Q: What does r2SCAN give for Hf2Mo3Os in P63/mmc?
A: The formation energy is -0.27 eV/atom.

Q: What does HSE06 give for NdSmO3 in Cm (remark: 4f levels left out)?
A: The calculated least direct gap is 5.27 eV.

Q: What does r²SCAN+rVV10 give for CsSnI3 in R-3c?
A: The formation energy is -1.05 eV/atom.

Q: What does HSE06 give for ZnGeP2 in Pmc21?
A: The magnetic moment is 0.00 μB/atom.

Q: What does HSE06 give for SrMgH4 in Cmc21?
A: The calculated least direct gap is 4.26 eV.

Task: estimate the PBE result for InAlF4 in F-43m.
Answer: volume 42.1 Å³/atom

Task: estimate the HSEsol result for CsTlSn2Se6 in P1.
Answer: volume 32.1 Å³/atom

Q: What does r²SCAN+rVV10 give for CoCN2 in P63/mmc?
A: The largest atomic moment is 2.46 μB, the magnetisation is 0.00 T and the lead of parallel spins over the best other order is -102 meV per magnetic atom.

Task: estimate the PBE result for CsRuP in P4/nmm.
Answer: volume 34.0 Å³/atom

Q: What does r²SCAN+rVV10 give for VP2S6 in Fdd2?
A: The volume is 20.3 Å³/atom.

Task: estimate the PBE result for BaUS3 in Pnma.
Answer: density 5.55 g/cm³, energy above competing phases -3 meV/atom, cohesive energy 5.22 eV/atom and states at Fermi level 0.97 per eV per atom
In the lab, it shows a density of 5.6 g/cm³ (GdFeO3 type, X-ray density, X-ray powder diffraction).

Task: estimate the r²SCAN+rVV10 result for CsMn2AsS in I4mm.
Answer: formation energy -0.97 eV/atom